crystal, system, functional, remark, result
regular Si-O bond near the interface of HfO2/nitrided SiO2 on Si(001), "1.4 Å into the amorphous SiO2 from interface 2, the first interface of SiO2 with HfO2, total charge 0, reaction: Si-O + H2O → Si-OH + H-O", r²SCAN + harmonic transition-state theory, "one path at one site in one model; the reactants have a lower arrangement; only H's modes are counted, with one too many at the saddle; no tunnelling; not checked against measurements", hydrogen-to-deuterium isotope effect on the forward reaction rate at 125 °C 1.0; hydrogen-to-deuterium isotope effect on the forward reaction rate at 400 °C 1.0
N3≡Ga• dangling bond near the HfO2/GaN(0001) interface, "0.7 Å into the GaN from interface 1, the Ga face, (0001), of GaN against HfO2, total charge 0, reaction: Ga-H + HF → Ga-F + H2", r²SCAN + harmonic transition-state theory, "one path at one site in one model; only H's modes are counted, with one too many at the saddle; no tunnelling; not checked against measurements", hydrogen-to-deuterium isotope effect on the forward reaction rate at 125 °C 0.7; hydrogen-to-deuterium isotope effect on the forward reaction rate at 400 °C 0.8; reverse H/D kinetic isotope effect at 125 °C 0.8; reverse H/D kinetic isotope effect at 400 °C 1.0
Ga dangling bond with two As and one O back-bond near the Al2O3/cation-terminated In0.5Ga0.5As(001) interface, "0.5 Å into the In0.5Ga0.5As from interface 2, the lower cation-terminated (001) face of In0.5Ga0.5As against Al2O3, total charge 0, reaction: Ga-H + NH3 → Ga-NH2 + H2", r²SCAN + harmonic transition-state theory, one path at one site in one model; only H's modes are counted; no tunnelling; not checked against measurements, hydrogen-to-deuterium isotope effect on the forward reaction rate at 125 °C 2.8; hydrogen-to-deuterium isotope effect on the forward reaction rate at 400 °C 1.9; reverse H/D kinetic isotope effect at 125 °C 1.4; reverse H/D kinetic isotope effect at 400 °C 1.5
normal Si-Si bond in the near-interface region of SiO2 on (001)-oriented Si (model 2), "1.9 Å into the Si from interface 1, total charge 0, reaction: Si-Si + HF → Si-F + H-Si", r²SCAN + harmonic transition-state theory, one path at one site in one model; an end point may not be fully relaxed; the reactants have a lower arrangement; only H's modes are counted; no tunnelling; not checked against measurements, hydrogen-to-deuterium isotope effect on the forward reaction rate at 125 °C 3.9; hydrogen-to-deuterium isotope effect on the forward reaction rate at 400 °C 2.4
"threefold-coordinated Si with back bonds to one Ge, one O and one Si near the interface of HfO2/SiO2 on Si-strained Si0.75Ge0.25(001)", "0.6 Å into the Si0.75Ge0.25 from interface 1, the upper (001) face of Si0.75Ge0.25 against SiO2, total charge 0, reaction: Si• + H2O → Si-OH + H", r²SCAN + harmonic transition-state theory, "one path at one site in one model; the released atom ends up bonded, not free; an end point may not be fully relaxed; the path dips below its start; only H's modes are counted; no tunnelling; not checked against measurements", hydrogen-to-deuterium isotope effect on the forward reaction rate at 125 °C 6.5; hydrogen-to-deuterium isotope effect on the forward reaction rate at 400 °C 3.1
a Si dangling bond (backed by three N) near the interface of Si3N4 on the polar faces of Al0.25Ga0.75N, "1.0 Å into the amorphous Si3N4 from interface 2, the N face, (000-1), of Al0.25Ga0.75N against Si3N4, total charge 0, reaction: Si-H + HCl → Si-Cl + H2", r²SCAN + harmonic transition-state theory, one path at one site in one model; only H's modes are counted; no tunnelling; not checked against measurements, hydrogen-to-deuterium isotope effect on the forward reaction rate at 125 °C 1.6; hydrogen-to-deuterium isotope effect on the forward reaction rate at 400 °C 1.4; reverse H/D kinetic isotope effect at 125 °C 2.0; reverse H/D kinetic isotope effect at 400 °C 1.8
Si dangling bond with back-bonds to two Si and one Ge near the interface between the HfO2/SiO2 bilayer and Si0.5Ge0.5(001) pseudomorphic to Si, "0.5 Å into the Si0.5Ge0.5 from interface 1, the upper (001) face of Si0.5Ge0.5 against SiO2, total charge +1, reaction: Si-H → bare Si + H in a nearby bond", r²SCAN + harmonic transition-state theory, "one path at one site in one model; a carrier stays in the bands, so the reacting atoms have another charge; only H's modes are counted; no tunnelling; the same calculation in HSE06 missed its lab check", hydrogen-to-deuterium isotope effect on the forward reaction rate at 125 °C 2.0; hydrogen-to-deuterium isotope effect on the forward reaction rate at 400 °C 1.7
"near-interface V_N, SiO2 on the polar faces of Al0.25Ga0.75N", "3.9 Å into the Al0.25Ga0.75N from interface 1, the metal face, (0001), of Al0.25Ga0.75N against SiO2, total charge +2, reaction: H in the N vacancy → the vacancy + H on a nearby anion", r²SCAN + harmonic transition-state theory, one path at one site in one model; only H's modes are counted; no tunnelling; not checked against measurements, hydrogen-to-deuterium isotope effect on the forward reaction rate at 125 °C 1.2; hydrogen-to-deuterium isotope effect on the forward reaction rate at 400 °C 1.3
an N vacancy near the interface of pseudomorphic Al0.25Ga0.75N on GaN(0001), "1.6 Å into the GaN from interface 1, the Ga face, (0001), of GaN against Al0.25Ga0.75N, total charge +2, reaction: H in the N vacancy → the vacancy + H on a nearby anion", r²SCAN + harmonic transition-state theory, one path at one site in one model; only H's modes are counted; no tunnelling; not checked against measurements, hydrogen-to-deuterium isotope effect on the forward reaction rate at 125 °C 1.1; hydrogen-to-deuterium isotope effect on the forward reaction rate at 400 °C 1.3; reverse H/D kinetic isotope effect at 125 °C 4.0; reverse H/D kinetic isotope effect at 400 °C 2.4